Relaxed structures from a DFT study of these cases:
- O on N's site with added H near the interface of Al2SiO5 on GaN(0001)
- O on N's site near the interface of Al2SiO5 on GaN(0001)

They can include metastable forms and reference structures, such as a clean host or a free molecule. Learned potentials proposed many of the starting structures, and made any amorphous part.

A periodic cell (Al30Ga75H5N74O77Si15, charge +2), relaxed in r2SCAN:
276
Lattice="11.4785 0 0 -0.4415 11.47 0 0.5053 -0.5656 23.5528" pbc="T T T"
N 3.59 0.92 0.021
N 7.232 8.602 0.023
N 0.471 1.667 0.053
N 2.7 3.952 0.067
N 8.066 5.545 0.061
N 10.286 7.84 0.072
N 0.996 10.126 0.057
N 9.379 10.876 0.059
Ga 8.454 0.725 0.487
Ga 5.387 1.492 0.485
Ga 7.566 3.727 0.536
Ga 3.651 7.528 0.49
Ga 5.853 9.833 0.54
Ga 10.683 3.002 0.627
Ga 4.508 4.508 0.563
Ga 1.411 5.271 0.585
Ga 9.873 5.977 0.557
Ga 6.699 6.824 0.602
Ga 2.834 10.55 0.551
Ga 2.246 2.187 0.671
Ga 0.587 8.321 0.652
Ga 8.925 9.088 0.68
Ga -0.339 11.386 0.686
N 8.472 0.683 2.478
N 5.399 1.441 2.48
N 7.595 3.729 2.511
N 4.51 4.492 2.547
N 1.425 5.259 2.549
N 9.815 6.002 2.529
N 3.645 7.557 2.508
N 5.846 9.879 2.523
N 2.777 10.62 2.541
N 2.294 2.179 2.609
N 10.689 2.974 2.584
N 6.731 6.805 2.572
N 8.926 9.113 2.606
N -0.356 11.388 2.616
N 0.559 8.32 2.655
Ga 1.945 6.993 3.136
Ga 10.186 7.78 3.121
Ga 4.091 9.331 3.146
Ga 1.017 10.172 3.141
Ga 6.719 0.184 3.157
Ga 3.656 0.93 3.175
Ga 0.525 1.707 3.236
Ga 8.91 2.463 3.161
Ga 5.834 3.224 3.151
Ga 2.757 3.979 3.179
Ga 11.141 4.755 3.192
Ga 8.038 5.507 3.163
Ga 4.963 6.275 3.153
Ga 7.145 8.59 3.186
Ga 9.345 10.899 3.208
N 6.725 0.179 5.13
N 8.927 2.46 5.125
N 5.832 3.225 5.12
N 2.745 3.98 5.15
N 11.148 4.756 5.147
N 8.047 5.517 5.13
N 4.949 6.287 5.125
N 1.903 7.019 5.123
N 10.207 7.802 5.108
N 7.156 8.592 5.15
N 4.072 9.343 5.147
N 3.63 0.921 5.168
N 0.541 1.683 5.195
Ga 0.527 8.283 5.164
N 0.992 10.12 5.166
N 9.374 10.885 5.165
Ga 2.767 10.611 5.722
Ga 11.566 -0.089 5.833
Ga 8.488 0.692 5.787
Ga 5.404 1.454 5.769
Ga 2.307 2.209 5.806
Ga 10.686 2.973 5.78
Ga 7.599 3.731 5.758
Ga 4.513 4.505 5.764
Ga 1.429 5.248 5.792
Ga 9.811 6.011 5.766
Ga 6.713 6.794 5.757
Ga 3.656 7.557 5.785
Ga 8.915 9.107 5.782
Ga 5.84 9.868 5.777
H 0.806 8.679 7.047
N 8.51 0.69 7.74
N 5.386 1.456 7.722
N 10.701 2.99 7.734
N 7.607 3.737 7.715
N 4.504 4.514 7.722
N 1.443 5.285 7.741
N 9.847 6.056 7.708
N 6.71 6.803 7.712
N 3.642 7.574 7.737
N 8.942 9.105 7.738
N 5.817 9.879 7.738
N 11.594 -0.089 7.806
N 2.308 2.196 7.782
O 2.737 10.623 7.802
N 0.623 8.417 8.009
Ga 8.059 5.538 8.31
Ga 6.733 0.205 8.353
Ga 3.67 1.004 8.444
Ga 0.516 1.723 8.413
Ga 8.941 2.482 8.383
Ga 5.834 3.261 8.368
Ga 2.76 4.012 8.407
Ga 11.157 4.769 8.372
Ga 4.963 6.273 8.408
Ga 10.246 7.826 8.383
Ga 7.164 8.58 8.362
Ga 9.35 10.877 8.442
Ga 1.939 7.018 8.456
Ga 4.135 9.276 8.468
Ga 0.948 10.228 8.648
N 8.083 5.556 10.231
N 6.719 0.233 10.267
N 8.953 2.497 10.339
N 5.817 3.272 10.309
N 11.176 4.764 10.316
N 10.316 7.822 10.308
N 7.15 8.575 10.296
N 3.642 0.908 10.381
N 0.502 1.7 10.368
N 2.747 4.007 10.37
N 4.942 6.267 10.363
N 1.907 7.048 10.364
N 4.069 9.309 10.386
N 9.319 10.863 10.414
N 0.993 10.198 10.575
Ga 2.285 2.212 10.907
Ga 7.604 3.804 10.863
Ga 9.836 6.045 10.874
Ga 6.727 6.782 10.901
Ga 5.863 9.893 10.911
Ga 8.443 0.723 10.982
Ga 5.419 1.475 10.951
Ga 10.698 3.02 11.001
Ga 1.436 5.292 11.007
Ga 0.585 8.314 10.991
Ga 8.912 9.025 11.024
Ga 11.472 -0.034 11.111
Ga 4.508 4.513 11.07
Ga 3.649 7.519 11.153
Ga 2.841 10.601 11.179
H 9.02 8.661 12.498
O 6.039 10.371 12.607
O 7.574 3.84 12.706
O 9.796 5.686 12.709
O 6.844 6.414 12.68
O 8.356 1.093 12.842
O 5.459 1.822 12.798
O 2.239 2.084 12.755
O 0.965 8.183 12.778
O 11.087 0.389 12.934
O 11.109 3.169 12.893
O 4.16 4.165 12.928
O 1.185 5.456 12.892
O 3.576 7.074 12.919
O 3.344 10.397 12.915
Al 7.117 2.27 13.42
Al 0.621 1.795 13.546
Al 11.13 4.84 13.526
Al 8.196 5.437 13.527
Al 3.871 2.239 13.623
Al 2.164 6.651 13.833
Al 9.5 0.191 13.917
O 8.144 10.096 14.034
Si 6.455 10.088 14.106
Si 0.555 8.828 14.209
Al 6.349 7.049 14.291
O 1.336 10.218 14.442
Si 2.883 10.785 14.403
Si 4.286 4.762 14.469
O 10.493 8.886 14.482
O 3.47 0.884 14.64
O 8.125 7.035 14.627
O 5.931 8.658 14.612
O 5.577 5.592 14.85
O 8.808 4.47 14.871
Al 8.838 8.632 14.876
O 7.116 2.421 15.086
O 4.091 3.248 15.148
O 2.961 5.515 15.123
O 1.168 7.554 15.105
O 6.472 -0.267 15.16
O 0.805 1.761 15.213
O 11.212 5.263 15.294
O 9.742 0.78 15.484
O 3.558 10.276 15.861
Si 9.778 4.769 16.056
O 8.628 9.224 16.447
Al 0.101 6.773 16.456
Al 1.073 0.857 16.599
Si 6.686 2.454 16.583
Al 5.621 -0.362 16.66
O 5.319 1.537 16.85
Al 3.648 2.417 16.779
O 10.119 3.401 16.913
O 0.761 10.605 16.887
Al 9.506 1.381 17.035
O 1.773 3.533 17.023
Al 2.782 5.062 16.997
O 9.691 6.136 16.965
O 6.632 3.91 17.226
O 2.703 0.999 17.315
O 1.462 6.199 17.441
O 11.157 8.174 17.41
Al 2.66 10.657 17.408
O 7.784 1.614 17.528
O 3.89 6.632 17.704
O 6.703 6.809 17.739
Al 0.245 3.265 17.768
O 4.028 3.909 17.754
O 6.529 10.136 17.76
O 11.313 1.409 17.911
Si 8.143 9.711 17.852
Si 0.392 9.447 17.981
O 9.367 -0.27 18.244
Al 8.425 6.755 18.233
O 2.026 9.08 18.205
O 4.215 10.828 18.226
Si 5.316 6.918 18.534
Al 2.412 7.352 18.455
Al 5.583 4.099 18.596
O 8.43 8.459 18.858
Al 5.443 10.083 19.224
O 11.248 10.206 19.229
Al 10.749 0.155 19.266
O 11.326 4.105 19.253
O 8.816 5.321 19.274
O 4.953 8.317 19.309
Al 7.539 1.72 19.378
O 9.159 2.546 19.458
O 6.206 2.819 19.636
O 5.386 5.597 19.557
Si 9.733 4.097 19.686
O 7.093 0.072 19.954
O 2.068 6.979 20.058
O 10.678 0.903 20.917
O 5.353 10.033 21.092
O 1.751 -0.375 21.32
O 7.655 1.947 21.348
O 1.422 2.557 21.277
O 10.077 3.824 21.317
O 2.331 4.72 21.291
O 9.394 7.291 21.307
O 6.357 7.487 21.334
O 8.048 9.864 21.349
O 4.612 2.589 21.408
O 2.934 9.044 21.377
Al 9.425 2.138 21.538
Si 6.239 2.921 21.497
Al 0.453 4.22 21.488
O 6.7 4.464 21.498
Al 5.673 5.863 21.486
O 0.297 6.025 21.474
Si 2.414 6.347 21.488
O 4.05 6.671 21.516
Al 4.618 8.429 21.485
O 0.232 8.649 21.463
Si 6.759 10.81 21.475
Al 0.832 0.991 21.747
Al 7.932 8.139 21.662
Al 3.052 3.193 21.766
Si 1.523 9.586 21.817
Si 10.881 7.312 21.856
H 4.051 0.367 22.552
H 8.518 4.981 22.593
H 9.881 10.244 22.591
N 7.18 -0.346 23.259
N 9.461 1.928 23.435
N 6.313 2.684 23.418
N 2.315 6.512 23.381
N 11.692 4.153 23.474
N 5.483 5.704 23.522
N 4.639 8.732 23.481

A periodic cell (Al30Ga75H5N74O77Si15, charge +2), relaxed in r2SCAN:
276
Lattice="11.4785 0 0 -0.4415 11.47 0 0.5053 -0.5656 23.5528" pbc="T T T"
N 3.595 0.93 0.03
N 7.254 8.608 0.032
N 0.998 10.139 0.044
N 0.475 1.668 0.056
N 2.703 3.965 0.076
N 8.083 5.555 0.072
N 10.293 7.846 0.057
N 9.391 10.875 0.072
Ga 8.473 0.733 0.483
Ga 5.395 1.499 0.484
Ga 7.578 3.736 0.536
Ga 3.639 7.514 0.479
Ga 5.88 9.845 0.519
Ga 2.817 10.564 0.546
Ga 10.691 3.011 0.629
Ga 4.514 4.509 0.567
Ga 1.418 5.289 0.611
Ga 9.886 6.002 0.592
Ga 6.708 6.828 0.605
Ga 0.59 8.331 0.644
Ga 2.245 2.2 0.675
Ga 8.952 9.083 0.705
Ga -0.327 11.387 0.706
N 8.484 0.691 2.474
N 5.405 1.446 2.477
N 7.606 3.742 2.512
N 4.515 4.492 2.548
N 3.622 7.541 2.543
N 5.875 9.883 2.534
N 2.299 2.192 2.609
N 10.698 2.981 2.584
N 1.432 5.29 2.572
N 9.834 6.039 2.561
N 6.734 6.809 2.573
N 0.569 8.332 2.586
N 8.961 9.102 2.63
N 2.766 10.619 2.577
N -0.337 11.381 2.632
Ga 4.103 9.323 2.934
Ga 6.734 0.206 3.148
Ga 5.846 3.232 3.15
Ga 4.969 6.27 3.149
Ga 3.658 0.946 3.172
Ga 0.532 1.706 3.237
Ga 8.921 2.474 3.159
Ga 2.755 3.999 3.181
Ga 11.146 4.765 3.2
Ga 8.058 5.523 3.168
Ga 1.874 7.05 3.212
Ga 10.279 7.81 3.217
Ga 7.184 8.579 3.184
Ga 0.992 10.109 3.214
Ga 9.356 10.9 3.211
N 6.743 0.213 5.117
N 8.933 2.475 5.123
N 5.844 3.227 5.118
N 2.748 3.996 5.149
N 8.052 5.53 5.135
N 4.964 6.271 5.119
N 7.184 8.586 5.145
N 3.638 0.96 5.157
N 0.542 1.699 5.191
N 11.141 4.758 5.152
N 1.847 7.047 5.166
N 10.281 7.827 5.172
N 0.971 10.122 5.187
N 9.366 10.893 5.165
N 4.065 9.365 5.339
Ga 2.685 10.699 5.718
Ga 11.557 -0.072 5.824
Ga 8.51 0.716 5.791
Ga 5.409 1.467 5.777
Ga 2.3 2.235 5.806
Ga 10.688 2.984 5.784
Ga 7.608 3.743 5.761
Ga 4.521 4.488 5.768
Ga 1.415 5.251 5.793
Ga 9.82 6.034 5.772
Ga 6.72 6.795 5.769
Ga 3.604 7.421 5.777
Ga 0.554 8.333 5.827
Ga 8.954 9.098 5.791
Ga 5.98 9.921 5.764
H 4.16 9.28 6.358
N 8.502 0.691 7.74
N 5.381 1.451 7.724
N 10.7 2.979 7.735
N 7.602 3.733 7.717
N 4.502 4.51 7.722
N 1.438 5.274 7.74
N 9.836 6.041 7.715
N 6.703 6.801 7.718
N 3.641 7.569 7.733
N 8.936 9.099 7.745
N 5.82 9.877 7.73
N 11.58 -0.091 7.791
N 2.306 2.195 7.777
N 0.587 8.367 7.78
O 2.743 10.626 7.785
Ga 8.057 5.534 8.314
Ga 6.729 0.206 8.361
Ga 3.659 0.996 8.443
Ga 0.517 1.707 8.409
Ga 8.94 2.481 8.384
Ga 5.831 3.257 8.372
Ga 2.754 4.013 8.407
Ga 11.151 4.76 8.37
Ga 4.956 6.267 8.415
Ga 1.884 7.047 8.411
Ga 10.271 7.818 8.37
Ga 7.17 8.573 8.372
Ga 9.345 10.872 8.436
Ga 4.138 9.264 8.511
Ga 0.916 10.121 8.515
N 8.073 5.551 10.235
N 6.715 0.227 10.273
N 8.95 2.493 10.339
N 5.812 3.264 10.312
N 11.17 4.757 10.313
N 1.897 7.053 10.332
N 10.307 7.814 10.299
N 7.142 8.572 10.305
N 3.638 0.904 10.376
N 0.503 1.694 10.362
N 2.744 4.006 10.369
N 4.937 6.262 10.366
N 4.072 9.303 10.401
N 9.313 10.858 10.406
N 0.985 10.172 10.481
Ga 2.282 2.21 10.903
Ga 7.6 3.798 10.865
Ga 9.831 6.039 10.868
Ga 6.721 6.777 10.906
Ga 5.864 9.891 10.929
Ga 8.446 0.719 10.98
Ga 5.412 1.467 10.955
Ga 10.698 3.011 10.997
Ga 1.43 5.297 10.987
Ga 0.576 8.313 10.963
Ga 8.913 9.019 11.017
Ga 11.481 -0.054 11.07
Ga 4.503 4.507 11.07
Ga 3.632 7.508 11.144
Ga 2.809 10.593 11.147
H 9.022 8.655 12.492
O 6.012 10.376 12.623
O 7.571 3.833 12.706
O 9.792 5.678 12.705
O 6.837 6.407 12.685
O 8.357 1.085 12.839
O 5.458 1.817 12.8
O 2.24 2.081 12.751
O 0.951 8.201 12.754
O 11.094 0.372 12.909
O 11.108 3.159 12.888
O 4.16 4.161 12.929
O 1.181 5.457 12.877
O 3.564 7.073 12.91
O 3.308 10.409 12.89
Al 7.118 2.262 13.421
Al 0.62 1.78 13.532
Al 11.131 4.833 13.514
Al 8.193 5.431 13.523
Al 3.87 2.234 13.621
Al 2.163 6.637 13.829
Al 9.508 0.176 13.901
O 8.142 10.087 14.023
Si 6.455 10.084 14.113
Si 0.549 8.825 14.192
Al 6.351 7.044 14.297
O 1.332 10.209 14.446
Si 2.875 10.782 14.391
Si 4.288 4.755 14.47
O 10.489 8.886 14.481
O 3.468 0.879 14.638
O 8.126 7.03 14.626
O 5.933 8.653 14.619
O 8.793 4.467 14.871
O 5.573 5.59 14.855
Al 8.836 8.628 14.872
O 7.112 2.415 15.087
O 4.092 3.242 15.149
O 2.96 5.508 15.12
O 1.158 7.544 15.084
O 6.483 -0.271 15.171
O 0.8 1.748 15.201
O 11.207 5.252 15.284
O 9.741 0.765 15.47
O 3.557 10.272 15.851
Si 9.773 4.76 16.048
Al 0.098 6.765 16.446
O 8.62 9.222 16.442
Al 1.072 0.848 16.589
Si 6.684 2.451 16.585
Al 5.616 -0.366 16.66
Al 3.643 2.414 16.78
O 5.318 1.533 16.855
O 10.114 3.385 16.893
O 0.759 10.599 16.883
Al 9.505 1.374 17.018
O 1.775 3.524 17.009
Al 2.781 5.056 16.992
O 9.693 6.126 16.962
O 6.627 3.907 17.227
O 2.701 0.992 17.308
O 1.464 6.196 17.432
O 11.157 8.166 17.402
Al 2.657 10.649 17.398
O 7.789 1.618 17.529
Al 0.242 3.257 17.747
O 3.895 6.636 17.704
O 6.704 6.808 17.743
O 4.024 3.908 17.758
Si 8.142 9.709 17.85
O 6.528 10.133 17.764
O 11.312 1.403 17.9
Si 0.388 9.44 17.975
O 9.367 -0.272 18.239
Al 8.429 6.753 18.231
O 2.024 9.075 18.199
O 4.211 10.817 18.222
Al 2.411 7.348 18.447
Si 5.318 6.919 18.538
Al 5.58 4.1 18.599
O 8.434 8.457 18.855
O 11.323 4.111 19.218
Al 5.443 10.085 19.226
O 11.244 10.199 19.223
Al 10.751 0.152 19.259
O 8.817 5.323 19.276
O 4.961 8.316 19.324
Al 7.542 1.725 19.378
O 9.16 2.552 19.472
O 6.208 2.823 19.642
O 5.387 5.599 19.563
Si 9.745 4.104 19.68
O 7.092 0.076 19.952
O 2.088 6.987 20.056
O 10.683 0.904 20.911
O 5.361 10.036 21.101
O 1.757 -0.366 21.304
O 1.421 2.565 21.296
O 10.1 3.832 21.311
O 2.341 4.722 21.29
O 9.404 7.293 21.294
O 8.055 9.869 21.35
O 7.657 1.945 21.352
O 4.616 2.59 21.419
O 6.366 7.492 21.352
O 2.948 9.057 21.387
Al 9.432 2.146 21.526
Si 6.244 2.923 21.501
Al 0.462 4.228 21.523
O 6.704 4.467 21.506
Al 5.68 5.867 21.49
O 0.316 6.032 21.47
Si 2.416 6.349 21.488
O 4.057 6.677 21.528
Al 4.625 8.43 21.48
O 0.243 8.653 21.453
Si 6.768 10.817 21.472
Al 0.833 0.993 21.749
Al 7.948 8.143 21.664
Al 3.056 3.199 21.775
Si 10.889 7.317 21.849
Si 1.529 9.597 21.809
H 4.052 0.373 22.561
H 8.554 4.998 22.604
H 9.901 10.235 22.605
N 7.19 -0.34 23.259
N 9.471 1.937 23.428
N 6.322 2.69 23.421
N 2.317 6.517 23.373
N 11.699 4.17 23.494
N 5.489 5.707 23.533
N 4.643 8.738 23.521

A periodic cell (Al30Ga75H5N74O77Si15, charge +1, net moment 1 μB), relaxed in r2SCAN:
276
Lattice="11.4785 0 0 -0.4415 11.47 0 0.5053 -0.5656 23.5528" pbc="T T T"
N 3.589 0.913 0.028
N 7.238 8.597 0.033
N 0.995 10.125 0.037
N 0.47 1.655 0.06
N 2.697 3.952 0.074
N 8.07 5.541 0.069
N 10.282 7.835 0.053
N 9.383 10.865 0.073
Ga 8.459 0.714 0.499
Ga 5.386 1.486 0.49
Ga 7.568 3.724 0.546
Ga 3.64 7.521 0.513
Ga 5.852 9.824 0.55
Ga 10.687 2.997 0.64
Ga 4.508 4.506 0.568
Ga 1.412 5.279 0.604
Ga 9.875 5.987 0.583
Ga 6.697 6.818 0.611
Ga 0.584 8.318 0.641
Ga 2.819 10.542 0.578
Ga 2.245 2.183 0.678
Ga 8.936 9.073 0.706
Ga -0.33 11.37 0.709
N 8.472 0.674 2.485
N 5.397 1.432 2.478
N 7.594 3.725 2.516
N 4.512 4.484 2.544
N 9.822 6.016 2.547
N 3.623 7.543 2.514
N 5.853 9.87 2.522
N 2.293 2.178 2.609
N 10.69 2.965 2.591
N 1.424 5.273 2.56
N 6.726 6.799 2.574
N 0.56 8.313 2.582
N 8.945 9.093 2.625
N 2.759 10.601 2.555
N -0.344 11.365 2.633
Ga 4.09 9.317 3.142
Ga 6.716 0.175 3.165
Ga 3.646 0.915 3.176
Ga 0.528 1.689 3.241
Ga 8.909 2.455 3.167
Ga 5.831 3.215 3.156
Ga 2.752 3.986 3.174
Ga 11.142 4.754 3.197
Ga 8.044 5.51 3.166
Ga 4.951 6.272 3.154
Ga 1.894 7.034 3.19
Ga 10.258 7.793 3.19
Ga 7.159 8.581 3.191
Ga 0.999 10.098 3.211
Ga 9.351 10.885 3.218
N 6.719 0.172 5.138
N 8.921 2.45 5.13
N 5.827 3.21 5.123
N 2.748 3.976 5.137
N 11.143 4.747 5.149
N 8.04 5.505 5.131
N 4.952 6.274 5.121
N 1.888 7.025 5.137
N 10.242 7.801 5.138
N 4.088 9.322 5.122
N 3.625 0.911 5.156
N 0.538 1.679 5.196
N 7.161 8.582 5.151
N 0.986 10.086 5.189
N 9.373 10.879 5.173
Ga 0.542 8.27 5.703
Ga 2.769 10.583 5.704
Ga 11.581 -0.106 5.829
Ga 8.487 0.678 5.794
Ga 5.387 1.44 5.778
Ga 2.309 2.207 5.791
Ga 10.681 2.969 5.772
Ga 7.592 3.72 5.758
Ga 4.512 4.497 5.76
Ga 1.433 5.247 5.775
Ga 9.806 6.014 5.758
Ga 6.711 6.787 5.753
Ga 3.648 7.543 5.77
Ga 8.927 9.089 5.779
Ga 5.839 9.854 5.776
N 5.353 1.448 7.739
N 10.67 3.002 7.729
N 7.586 3.721 7.718
N 4.504 4.51 7.72
N 1.429 5.267 7.73
N 9.808 6.025 7.706
N 6.704 6.796 7.71
N 3.645 7.552 7.728
N 0.517 8.163 7.656
N 8.934 9.099 7.742
N 5.832 9.866 7.739
O 2.855 10.533 7.683
N 11.549 -0.072 7.803
N 8.493 0.682 7.75
N 2.297 2.246 7.761
H 0.702 9.139 7.852
Ga 8.037 5.52 8.305
Ga 6.712 0.197 8.351
Ga 0.497 1.779 8.395
Ga 8.921 2.473 8.382
Ga 5.816 3.248 8.37
Ga 2.756 4.03 8.396
Ga 11.141 4.774 8.357
Ga 4.957 6.268 8.397
Ga 1.913 7.017 8.39
Ga 10.219 7.795 8.361
Ga 7.164 8.574 8.356
Ga 4.136 9.262 8.442
Ga 9.343 10.865 8.45
Ga 3.627 1.004 8.471
Ga 1.161 10.869 8.848
N 8.073 5.561 10.232
N 6.713 0.24 10.27
N 8.944 2.5 10.344
N 5.815 3.283 10.316
N 11.164 4.771 10.308
N 1.892 7.072 10.313
N 10.309 7.832 10.289
N 7.144 8.576 10.294
N 0.491 1.707 10.377
N 2.738 4.02 10.367
N 4.935 6.27 10.356
N 4.063 9.32 10.378
N 9.308 10.866 10.433
N 3.664 0.937 10.451
N 0.983 10.213 10.662
Ga 2.277 2.228 10.922
Ga 7.598 3.812 10.863
Ga 9.828 6.055 10.86
Ga 6.716 6.787 10.895
Ga 5.858 9.895 10.899
Ga 8.432 0.726 10.986
Ga 5.435 1.491 10.973
Ga 10.685 3.031 11.001
Ga 1.426 5.313 10.975
Ga 0.577 8.33 10.955
Ga 8.904 9.023 11.021
Ga 4.498 4.52 11.063
Ga 3.636 7.528 11.118
Ga 11.439 -0.024 11.159
Ga 2.865 10.608 11.226
H 9.006 8.64 12.494
O 6.052 10.375 12.597
O 7.575 3.855 12.709
O 9.792 5.706 12.703
O 6.839 6.425 12.68
O 5.468 1.836 12.826
O 2.221 2.114 12.775
O 0.956 8.171 12.76
O 8.35 1.108 12.851
O 11.091 3.184 12.901
O 4.158 4.17 12.925
O 1.182 5.462 12.869
O 3.565 7.076 12.887
O 11.071 0.411 12.968
O 3.382 10.365 12.952
Al 7.121 2.291 13.431
Al 11.129 4.859 13.51
Al 8.194 5.454 13.519
Al 0.608 1.82 13.561
Al 3.867 2.247 13.625
Al 2.155 6.662 13.805
Al 9.482 0.209 13.935
O 8.138 10.109 14.035
Si 6.447 10.095 14.101
Si 0.553 8.828 14.188
Al 6.345 7.058 14.287
O 1.336 10.216 14.43
Si 2.885 10.783 14.416
Si 4.279 4.77 14.462
O 10.492 8.896 14.468
O 3.457 0.885 14.634
O 8.12 7.052 14.627
O 5.922 8.666 14.609
O 5.568 5.604 14.848
O 8.794 4.491 14.871
Al 8.838 8.647 14.869
O 7.13 2.425 15.098
O 4.083 3.258 15.149
O 2.955 5.528 15.11
O 1.164 7.557 15.09
O 6.46 -0.264 15.159
O 0.794 1.774 15.229
O 11.21 5.269 15.283
O 9.73 0.786 15.504
O 3.553 10.284 15.878
Si 9.777 4.775 16.047
Al 0.106 6.776 16.447
O 8.636 9.251 16.438
Al 1.067 0.85 16.601
Si 6.678 2.457 16.589
Al 5.62 -0.352 16.667
O 5.305 1.546 16.844
Al 3.63 2.433 16.783
O 10.12 3.4 16.89
O 0.768 10.602 16.882
O 1.786 3.54 17.009
Al 2.792 5.077 16.991
O 9.697 6.137 16.963
Al 9.496 1.397 17.054
O 6.628 3.914 17.229
O 2.695 1.004 17.32
O 1.467 6.208 17.433
O 11.159 8.176 17.4
Al 2.662 10.665 17.423
O 7.766 1.608 17.534
Al 0.25 3.265 17.742
O 3.894 6.634 17.697
O 6.711 6.806 17.731
O 4.028 3.919 17.759
Si 8.146 9.719 17.848
O 6.532 10.145 17.761
O 11.317 1.411 17.91
Si 0.392 9.447 17.978
Al 8.431 6.751 18.235
O 2.026 9.083 18.212
O 4.218 10.839 18.236
O 9.363 -0.261 18.254
Si 5.324 6.919 18.527
Al 2.418 7.354 18.459
Al 5.583 4.101 18.603
O 8.437 8.46 18.84
O 11.326 4.107 19.217
Al 5.446 10.081 19.229
O 11.242 10.21 19.218
Al 10.749 0.162 19.27
O 8.82 5.311 19.267
O 4.962 8.32 19.287
Al 7.541 1.722 19.388
O 9.169 2.538 19.422
O 6.204 2.818 19.637
O 5.394 5.603 19.553
Si 9.745 4.086 19.67
O 7.093 0.075 19.968
O 2.068 6.968 20.055
O 10.678 0.901 20.922
O 5.355 10.025 21.093
O 1.746 -0.378 21.301
O 7.67 1.969 21.339
O 1.419 2.554 21.291
O 10.091 3.808 21.3
O 2.332 4.715 21.289
O 9.39 7.292 21.288
O 6.357 7.492 21.34
O 8.049 9.855 21.347
O 4.612 2.595 21.41
O 0.234 8.64 21.447
O 2.934 9.046 21.36
Si 6.241 2.926 21.505
Al 0.455 4.218 21.52
O 6.698 4.469 21.496
Al 5.673 5.869 21.497
O 0.284 6.014 21.461
Si 2.421 6.342 21.489
O 4.053 6.673 21.503
Al 4.612 8.431 21.512
Si 6.761 10.799 21.483
Al 9.434 2.133 21.558
Al 7.934 8.134 21.68
Al 0.833 0.984 21.758
Al 3.051 3.192 21.777
Si 10.875 7.306 21.846
Si 1.522 9.585 21.809
H 4.046 0.348 22.56
H 8.529 4.981 22.601
H 9.89 10.228 22.606
N 7.183 -0.349 23.258
N 9.464 1.922 23.445
N 6.315 2.68 23.414
N 2.314 6.509 23.362
N 11.691 4.153 23.487
N 5.478 5.704 23.522
N 4.632 8.728 23.49
